## B2 AlRu in Pm-3m, #221, tin substituting for ruthenium, site fraction 1/16
r2SCAN+rVV10 results
remark: doubtful: it includes the strain energy of another functional's geometry
substitution energy E_sub: 1.1 eV

## ZrSnTe4 in Imma, (110) surface, 11.2 Å film
r2SCAN meta-GGA results
⟨d_NN⟩: 2.818 Å
geometric slab thickness excluding atomic radii: 9.785 Å
separation of the closest pair of atoms: 2.744 Å

## NiCu2 in P-3m1, (0001) surface, 12.2 Å film
r2SCAN meta-GGA results
remark: doubtful
work function φ: 4.9 eV

## SnNb2Hf in P2_1/m, #11, (100) surface plane, film thickness 4.2 Å
r2SCAN meta-GGA results
⟨d_NN⟩: 2.821 Å
geometric slab thickness excluding atomic radii: 2.982 Å
separation of the closest pair of atoms: 2.677 Å

## Zr3Se4Te2, sheet
TASK results
electron affinity χ: 4.7 eV

## RuNa4H6 in R-3c, #167, manganese substituting for ruthenium, site fraction 1/4
r2SCAN meta-GGA results
net spin magnetisation per cell: 1 Bohr magnetons
max. atomic spin moment m_s: 0.966 Bohr magnetons

## SnTi4Te8 in F-43m, #216, (001) surface plane, film thickness 5.6 Å
HSEsol results
max. atomic spin moment m_s: 0.552 Bohr magnetons

## Al3Ni3Fe2 in Amm2, #38
MS-PBEl results
remark: doubtful: it includes the strain energy of another functional's geometry
enthalpy of formation: -0.5 eV per atom